Calculated properties

| Formula | Case | Theory | Remark | Core-level Nb 3d5/2 binding energy (from the Fermi level, calibrated to one measured line) [eV] |
|---|---|---|---|---|
| Ru(0001), with a quarter layer of O in hcp hollows (2×2) | Nb atom (bonded to 5 Cl, and to O of the surface) of intact adsorbed NbCl5, coverage 0.99 per nm² | RPBE ΔSCF on r2SCAN+rVV10 geometries | its lab check passed, but had no case like this; its calibration, in a metal, may not carry over; less sure for a transition metal in a compound | 204.76 |
| Ir(111), with a quarter layer of O in fcc hollows (2×2) | Nb atom (in Cl4Nb; bonded to 4 Cl, and to O and 2 Ir of the surface) of reacted NbCl5 (split into Cl4Nb (on Ir and O) and Cl (on Ir)), coverage 0.98 per nm² | r2SCAN ΔSCF on r2SCAN+rVV10 geometries | its lab check passed, but had no case like this; its calibration, in a metal, may not carry over; other products may be lower; less sure for a transition metal in a compound | 204.98 |